Simulation summary

DFT (PBEsol) predicts that Cd6Se2STe3 in P31m has a V/N of 30.4 Å³/atom.

DFT (PBEsol) gives a (1 0 0)-oriented PdSeS surface in Pca2₁ (5.7 Å film) a surface energy σ of 0.80 J m-2.

optB88-vdW gives Se replacing As (site 4 of 4) in AlGaAs₂ in P1 (1 in 16) (remark: doubtful: it includes the strain energy of another functional's geometry) an energy of substitution of 0.41 eV.

DFT (PBEsol) predicts that the (110) surface of AgCuAl2 in Pmmm (10.2 Å film) has a calculated VBM–CBM gap of 0.00 eV.